Calculated properties

[rev-vdW-DF2] HCO adsorbate on Ir(211) predosed with 1.6 hfac per square nanometre, 1.82 nm² cell, hfac: hexafluoroacetylacetonate (remark: this method missed its lab check on clean surfaces; the clean surface's cell may differ in width): change in adsorption energy from the clean surface (positive if weaker) = -0.02 eV
[DD-r2SCAN] ordered Hf0.5Zr0.5O2 (Pc), C-Ga pair (C_{O}–Ga_{Hf}), an ordered alloy, in its lowest form at each charge (remark: not checked against measurements): relaxation volume (charge -3, Fermi level at the valence band top) = 10.1 Å³, relaxation volume (charge -3, Fermi level at the conduction band bottom) = 3.6 Å³, slope of the formation energy with tensile biaxial strain in the (001) plane (charge -3, Fermi level at the valence band top) = -139 meV/%, slope of the formation energy with tensile strain under uniaxial stress along [100] (charge -3, Fermi level at the valence band top) = 35 meV/%
[HSE06 hybrid DFT] C-site vacancy in the interface region of Al2O3 on a 4H-SiC(0001) substrate, 5.9 Å into the 4H-SiC from interface 2, the C face, (000-1), of 4H-SiC against Al2O3, at a site bonded to 4 Si (remark: one site in one model; this method missed its lab check): effective correlation energy U (charge +1) = 0.10 eV, effective correlation energy U (charge 0) = 1.18 eV, effective correlation energy U (charge -1) = -0.07 eV
[HSE06 hybrid DFT] N_O + H near the interface of amorphous SiO2 on amorphous InGaZnO4, 6.3 Å into the amorphous InGaZnO4 from interface 2 (remark: one site in one model; the passivant doesn't stay bonded at the defect; this method missed its lab check): isotropic N-14 hyperfine coupling of the atom with the most spin (charge state +3) = 39.8 MHz
[HSE06 hybrid DFT] vacant As site near the interface of Al2O3 with As-terminated GaAs(001), 6.5 Å into the GaAs from interface 1, the upper As-terminated (001) face of GaAs against Al2O3, at a site bonded to 4 Ga (remark: one site in one model; the defect moves or rebonds away from this site): net spin moment (charge state -2) = 1 μB, shortest distance across the vacancy, Ga-Ga (charge state -2) = 2.47 Å, largest Hirshfeld spin of one atom, on Ga (charge state -2) = 0.18 μB
[PBEsol on r2SCAN geometries] TaN (P-6m2), Ta-site Sn (Sn_{Ta}) (remark: not checked against measurements): solution energy (against bulk Sn and bulk Ta) = 5.12 eV
[HSE06 on r2SCAN geometries] GeTe (R3m), polar rhombohedral structure, in biaxial tension in (10-10), equal strains in the plane, free along its normal (remark: past the first instability in r2SCAN; on a coarse k-mesh that may miss the band edges): band gap (at r2SCAN's highest stress) = 0.23 eV
[transition-state theory on RPBE//r2SCAN+rVV10] Ge(100)-(2×1), with one Br on each dimer atom, etch step (*Ge)2(*GeBr)GeBr + MeOH(g) → (*Ge)2(*GeBr)Ge(OCH3) + HBr(g) (MeOH replacing Br), 1.28 nm² cell (remark: r2SCAN+rVV10 missed its lab check on barriers; the saddle may be that of another motion): log10 of the rate of crossing the barrier in s⁻¹ (from the gas at 1 Torr, per free site, 25 °C) = -25.4, log10 of the rate of crossing the barrier in s⁻¹ (from the gas at 1 Torr, per free site, 250 °C) = -14.2, log10 of the rate of crossing the barrier in s⁻¹ (from the gas at 1 Torr, per free site, 600 °C) = -8.0
[DLPNO-CCSD(T)/CBS//B3LYP-D4 plus ωB97M-V/SMD solvation] Si–O bond cleavage in Si(OSiH3)F2-OSiH3 (a cluster model of SiO2) by HF2⁻ in aqueous solution, no further explicit waters, etchant at 1 mol/L, associative path (remark: this method missed its lab check; the change with temperature is unreliable; with so few waters the barrier may be far off): log10 of the Eyring rate per bond in s⁻¹ (80 °C, 1 mol/L of etchant) = 1.3
[rev-vdW-DF2//r2SCAN+rVV10] bare anatase TiO2(101), reaction MeOH → OMe* + H* (dissociative adsorption), 1.16 nm² cell (remark: not checked against measurements): adsorption energy before reaction (negative if bound) = -1.04 eV, reaction energy (from the separated reactants to the product) = -0.79 eV
[a mean-field microkinetic model on optB88-vdW//rev-vdW-DF2 (worse than guessing on published processes)] MoSi2 growth on Si-terminated h-MoSi2(10-11) by thermal ALD with sequential MoOCl4 and SiH3Cl pulses, doses: 10 Pa for 2 s then 100 Pa for 10 s, with 5 s purges (remark: this model missed its lab check; some by-products' volatility is assumed; saturation is unsure, as dense layers rebuild the surface; no growth of MoSi2; that may be false, as this functional puts deposition too far uphill; the amount may depend on the film's assumed reach; not yet steady): net Mo growth per cycle (100 °C) = 0.00 atoms/nm², net Si growth per cycle (100 °C) = 0.00 atoms/nm², net Mo growth per cycle (200 °C) = 0.00 atoms/nm², net Si growth per cycle (200 °C) = 0.017 atoms/nm²
[PBEsol ΔSCF on r2SCAN+rVV10 geometries] hydroxylated wurtzite ZnO(0001), with 5.6 bridging OH per nm², surface O atom (bonded to H and Zn, and to Al of the adsorbate; donating an H bond to O; 0.6 Å above the adsorbate-free surface's top heavy atom; one of 2 alike) beside reacted AlCl3 (split into AlCl2 (on O and Zn) and Cl (on Zn)), coverage 0.92 per nm² (remark: its lab check passed, but had no case like this; the slab has an unscreened polarization field; the slab's own field lowers the top's lines by roughly 0.2 eV against the substrate's; other products may be lower): core-level O 1s binding energy (from the vacuum level of the adsorbate-free surface, calibrated to one measured line) = 534.97 eV, core-level O 1s binding-energy shift (relative to the substrate's own line) = 1.44 eV
[HISS] hexagonal GaN, Li-S pair (Li_{Ga}–S_{N}), net spin 2 μB at charge +1 and 1 μB at charge 0 (remark: from an extrapolated curve; such barriers missed their lab check, and real ones can be far lower): classical capture barrier from the configuration-coordinate curves (electron capture at charge +1) = 1.69 eV
[PBEsol ΔSCF on r2SCAN+rVV10 geometries] am-HfO2 with a surface F concentration of 6.7 at./nm², C atom (bonded to 2 H, C and Zn, and to Hf of the surface) of intact adsorbed ZnEt2, coverage 0.84 per nm² (remark: not checked against measurements; one small patch, and a learned potential made the glass; the surface is metastable, as it has a lower form; a bond of the surface opens): core-level C 1s binding-energy shift (relative to C bonded to 2 H, C and Zn in gaseous ZnEt2) = 0.01 eV
[LDA + Kubo-Greenwood on PBEsol geometries] Mo (Im-3m), randomly distributed Zn_Mo substitutional defects, 3.0 per 100 lattice sites, atoms at rest, averaged over directions: residual resistivity = 19.1 μΩ cm, residual resistivity per defect concentration = 6.4 μΩ cm per % of sites
[r2SCAN-D4/SMD//B3LYP-D4] H3PO4-promoted Si–N hydrolysis of the silicon nitride model cluster Si(NH2)2F-NH2 in water, 3 further explicit waters, etchant at 1 mol/L, associative path (remark: this method missed its lab check; another of the molecules may react from a side branch more easily; ωB97M-V's Si-N barriers are far below those from measured etch rates): Gibbs energy barrier at 25 °C (largest rise from the reactants or any minimum reached first) = 46.2 kJ/mol, log10 of the Eyring rate per bond in s⁻¹ (25 °C, 1 mol/L of etchant) = 4.7
[DD-PBE0 on r2SCAN geometries] an extra La atom in amorphous Ta3N5, charge +3, Fermi level at mid-gap, mean over cells' lowest sites (remark: not checked against measurements; a learned potential made the glass): solution energy (against a free La atom) = -10.06 eV
[rev-vdW-DF2] CH2NH2 adsorbed on Al/Cu-terminated η2-CuAl(001) (axes b < c < a) (remark: this method missed its lab check): formation energy (against CH4(g), NH3(g) and H2(g)) = -0.19 eV
[PBEsol ΔSCF on r2SCAN geometries] α-quartz SiO2, Ge-Li pair (Ge_{Si}–Li_{i}), charge -1, atom: Ge with 3 O at 1.86 to 1.94 Å, part of the defect (remark: such values missed their lab check): core-level Ge 2p binding-energy shift (relative to Ge on Si's site at charge 0) = -2.95 eV
[RPBE//r2SCAN+rVV10] S adsorbed on clean Au(100), coverage 17.8 nm⁻², reaction H2S(g) → S(surface) + H2(g), 1.34 nm² cell (remark: r2SCAN+rVV10 missed its lab check; a rebuilt layer, which a real surface needn't reach): mean reaction energy (from zero up to this coverage) = 0.17 eV
[HSE06 + one-dimensional multiphonon theory] zinc blende ZnS, Zn-site Ni (Ni_{Zn}), net spin 2 μB at charge 0 and 1 μB at charge -1 (remark: other routes probably dominate; such values missed their lab check badly, and real capture can be far faster): direct multiphonon capture cross-section at 300 K (electron capture at charge 0) = 9.4e-24 cm², direct multiphonon capture cross-section at 450 K (electron capture at charge 0) = 2.9e-22 cm², direct multiphonon capture coefficient at 300 K (electron capture at charge 0) = 2.5e-16 cm³/s, activation energy of the capture cross-section near 300 K (electron capture at charge 0) = 0.21 eV
[HSE06 hybrid DFT] alpha-Al2O3 (R-3c), C-Mg pair (C_{O}–Mg_{Al}), charge 0, spin 1/2, about C1 symmetry, nucleus: Al with 5 O at 1.79 to 2.06 Å and 1 C at 2.00 Å, 2.0 Å from the atom with the most spin: net spin on the atom (in its Voronoi cell) = 0.026 electrons, net s spin on the atom (in its PAW sphere) = 0.002 electrons, net p spin on the atom (in its PAW sphere) = 0.008 electrons, net d spin on the atom (in its PAW sphere) = 0.008 electrons
[r2SCAN+rVV10 on r2SCAN geometries] Br-for-OH exchanged (6.9 nm⁻²) reconstructed amorphous InGaZnO4 with OH, recoil ejection of ZnBr from the surface, kick along the outward normal to the group ZnBr as a whole with ligands that it shared with its neighbours, which has 2 Zn-O, 1 Zn-Br, 1 Br-In and 1 Br-Zn bonds to the surface and whose Zn lies 1.66 Å below the highest atom, 1.16 nm² cell at 0 K (remark: not checked against measurements; a learned potential made the glass): frozen-atom removal energy (to take neutral ZnBr far away with every atom frozen) = 6.77 eV
[r2SCAN-D4/SMD//B3LYP-D4 with no outer waters] the aqueous conversion of [Ru(C2H6O7P2)(H2O)4] (octahedral, singlet, ligand bound by 2 phosphoryl O, protonated at alcohol O and phosphoryl O ×2) to [Ru(C2H6O7P2)(H2O)5] (octahedral, singlet, ligand bound by 1 phosphoryl O, protonated at alcohol O and phosphoryl O ×2), balanced by liquid water; ligand, in any protonation state: 1-hydroxyethane-1,1-diphosphonate (remark: not checked against measurements): standard Gibbs energy change at 25 °C = 6.8 kJ/mol
[HSE06 hybrid DFT] ordered Mg0.25Zn0.75Se (P-43m), Mg-site Nb (Nb_{Mg}), an ordered alloy: emission width at 300 K (electron capture at charge +2) = 0.32 eV
[rev-vdW-DF2] bare tetragonal SrTiO3(001), SrO-ended, ordered monolayer of the thiol C12H26S (R-SH → RS* + H*, R = dodecyl, H* on a surface anion), 3.3 molecules per nm², 1 per cell (remark: this kind of calculation missed its lab check; such changes were mostly too negative): change in work function on coating (the step in the vacuum level, with no band bending) = 2.40 eV
[r2SCAN meta-GGA] amorphous In-Ga-Zn oxide (In:Ga:Zn = 2:3:1), Ga atom (bonded to 5 O; 3.83 Å from the defect) at an O vacancy holding one H (charge +1; as H on metal; the missing O was bonded to 2 In and 2 Ga; nearest metals In at 2.1 Å, Ga at 2.2 Å, Ga at 2.4 Å, In at 2.5 Å and Zn at 2.9 Å) (remark: not checked against measurements; a learned potential made the glass; without the cell's charged background, about 0.2 eV higher per unit of positive charge; with the core hole its sign may differ): initial-state Ga 1s binding-energy shift (relative to its element's mean in the defect-free film) = 0.03 eV, initial-state Ga 1s binding-energy shift (relative to the same atom without the defect) = 0.06 eV
[B2GP-PLYP-D3(BJ)//ωB97X-D3(BJ)] gas-phase dissociation HfCl3(hmds) → HfCl2(hmds) + Cl, hmds: bis(trimethylsilyl)amido (remark: not checked against measurements): bond dissociation energy at 0 K = 5.31 eV
[HSE06 on r2SCAN geometries] amorphous oxide of In and Zn in the atomic ratio 1:2, Zn atom (bonded to 4 O; 2.81 Å from the defect) at an O vacancy holding two H (charge +2; as one H on metal and a hydroxyl; the missing O was bonded to 2 In and 1 Zn; nearest metals Zn at 1.9 Å, In at 2.0 Å, In at 2.0 Å, In at 3.2 Å and Zn at 3.9 Å) (remark: such values missed their lab check; a learned potential made the glass): quadrupole coupling C_Q of ⁶⁷Zn = 24.7 MHz
[ωB97M-V/C-PCM//B3LYP-D4] Ge–Si bond cleavage in GeH(OH)2-SiH3 (a cluster model of SiGe) by aqueous F⁻ in the presence of NH4⁺, 3 further explicit waters, etchant at 1 mol/L, its parts already together, associative path (remark: this method missed its lab check): Gibbs energy of the reactant complex relative to the separated reactants (25 °C) = 12.3 kJ/mol, Gibbs energy of the first transition state relative to the separated reactants (Ge-F forms, 25 °C) = 35.0 kJ/mol, Gibbs energy of the first intermediate relative to the separated reactants (adduct, 25 °C) = 20.0 kJ/mol, Gibbs energy of the second transition state relative to the separated reactants (Ge-Si breaks, 25 °C) = 131.1 kJ/mol, Gibbs energy of the second intermediate relative to the separated reactants (with the bond broken and a new group on the center, 25 °C) = 121.2 kJ/mol, Gibbs energy of the third transition state relative to the separated reactants (H transfer, 25 °C) = 125.9 kJ/mol
[HSE06 on r2SCAN+rVV10 geometries] tetragonal (P42/nmc) HfO2 with Sc on 6.25% of the cation sites and compensating vacancies on 1.56% of the O sites, clamped to the polar phase's (111) plane at +2% biaxial strain, in its own lowest orientation, one quasi-random Hf30Sc2O63 cell (remark: not checked against measurements; the tetragonal cell is distorted, and is tetragonal only on average): highest filled level relative to the polar Pca21 film's (aligned at the anions) = -0.02 eV, lowest empty level relative to the polar Pca21 film's (aligned at the anions) = 0.51 eV
[r2SCAN on r2SCAN+rVV10 geometries] bare Cu(111) slab, O atom (in CO; bonded to C) of the adsorbed product of the step CoCp(CO)2 → Co(C5H5)(CO)* + CO*, coverage 1.14 per nm² (remark: not fully relaxed in its magnetic state; the product may have lower forms): Bader charge of O (ground state) = -1.11 e, Bader charge of O (with the core hole, counting its charge) = -0.74 e, adsorbate's gain of Bader electrons with the core hole (which overstates the charge transfer) = 1.02